CuBe2O2F in Cmc21; DD-r2SCANH with spin-orbit coupling; excess of the least direct gap over the band gap by DD-r2SCANH: 0.33 eV
K2CuVSe4 in Fddd; DD-r2SCANH with spin-orbit coupling; excess of the least direct gap over the band gap by DD-r2SCANH: 0.18 eV
Hf(HPO3)2 in P-3m1; DD-r2SCANH with spin-orbit coupling; excess of the least direct gap over the band gap by DD-r2SCANH: 0.00 eV
CaFe2O4-type NaScHfO4; DD-r2SCANH with spin-orbit coupling; excess of the least direct gap over the band gap by DD-r2SCANH: 0.00 eV
CuXeI in P4/nmm; DD-r2SCANH with spin-orbit coupling; excess of the least direct gap over the band gap by DD-r2SCANH: 0.00 eV
Na2SO4 in Cmcm; DD-r2SCANH; excess of the least direct gap over the band gap by DD-r2SCANH: 0.24 eV
RbAlMo2O8 in R-3; DD-r2SCANH with spin-orbit coupling; excess of the least direct gap over the band gap by DD-r2SCANH: 0.00 eV
PbTa2O6 in C2/c; DD-r2SCANH with spin-orbit coupling; excess of the least direct gap over the band gap by DD-r2SCANH: 0.00 eV
Mo3S6I2 in P-62m; DD-r2SCANH with spin-orbit coupling; excess of the least direct gap over the band gap by DD-r2SCANH: 0.00 eV
LiBO2 in I-42d; DD-r2SCANH; excess of the least direct gap over the band gap by DD-r2SCANH: 0.05 eV
Ga2TiO5 in Cmcm; DD-r2SCANH with spin-orbit coupling; excess of the least direct gap over the band gap by DD-r2SCANH: 0.09 eV
pyrochlore La2Hf2O7 in Fd-3m; DD-r2SCANH with spin-orbit coupling; excess of the least direct gap over the band gap by DD-r2SCANH: 0.00 eV
HgAlP3O9 in P-6c2; DD-r2SCANH with spin-orbit coupling; excess of the least direct gap over the band gap by DD-r2SCANH: 0.10 eV
TlCaP3O9 in P-6c2; DD-r2SCANH with spin-orbit coupling; excess of the least direct gap over the band gap by DD-r2SCANH: 0.22 eV
KHCO2 in Cmcm; DD-r2SCANH; excess of the least direct gap over the band gap by DD-r2SCANH: 0.00 eV
baddeleyite-type TaON; DD-r2SCANH with spin-orbit coupling; excess of the least direct gap over the band gap by DD-r2SCANH: 0.22 eV
orthorhombic LaScO3; DD-r2SCANH with spin-orbit coupling; excess of the least direct gap over the band gap by DD-r2SCANH: 0.00 eV
Cu2ZnGeO4 in P2/c; DD-r2SCANH with spin-orbit coupling; excess of the least direct gap over the band gap by DD-r2SCANH: 0.11 eV
rhombohedral NaAsF6; DD-r2SCANH with spin-orbit coupling; excess of the least direct gap over the band gap by DD-r2SCANH: 0.06 eV
LiSiBO4 in I-4; DD-r2SCANH; excess of the least direct gap over the band gap by DD-r2SCANH: 0.52 eV
LiAgO2 in C2/m; DD-r2SCANH with spin-orbit coupling; excess of the least direct gap over the band gap by DD-r2SCANH: 0.54 eV
Si2O(BO3)2 in P-3; DD-r2SCANH; excess of the least direct gap over the band gap by DD-r2SCANH: 0.10 eV
PrP5 in P21/m; DD-r2SCANH (remark: 4f levels left out); excess of the least direct gap over the band gap by DD-r2SCANH: 0.90 eV
Ac3Al3Si3O12N2 in C2; DD-r2SCANH with spin-orbit coupling; excess of the least direct gap over the band gap by DD-r2SCANH: 0.17 eV
Ag5Ga5Te6S4 in C222; DD-r2SCANH with spin-orbit coupling; excess of the least direct gap over the band gap by DD-r2SCANH: 0.00 eV
SrBe3O4 in P-62c; DD-r2SCANH with spin-orbit coupling; excess of the least direct gap over the band gap by DD-r2SCANH: 0.00 eV
HfZrO4 in P-4m2; DD-r2SCANH with spin-orbit coupling; excess of the least direct gap over the band gap by DD-r2SCANH: 0.08 eV
SbB3O6 in C2; DD-r2SCANH with spin-orbit coupling; excess of the least direct gap over the band gap by DD-r2SCANH: 0.54 eV
LiAgO in I4/mmm; DD-r2SCANH with spin-orbit coupling; excess of the least direct gap over the band gap by DD-r2SCANH: 0.51 eV
RbOH in Pnma; DD-r2SCANH with spin-orbit coupling; excess of the least direct gap over the band gap by DD-r2SCANH: 0.00 eV
CuPN2 in I-42d; DD-r2SCANH with spin-orbit coupling; excess of the least direct gap over the band gap by DD-r2SCANH: 0.29 eV
Be9Te6Se2Br2 in Pmm2; DD-r2SCANH with spin-orbit coupling; excess of the least direct gap over the band gap by DD-r2SCANH: 0.00 eV